## CoPd₃ (I4/mmm), (100) surface plane, slab thickness = 5.7 Å
MACE-MPA-0 (machine-learned potential) results
specific surface energy: 1.68 J m⁻²

## CaMgGa2Al, (100) film, about 11 Å thick, with Ge for the outermost Al
HSE06 results
theoretical energy band gap: 0.00 eV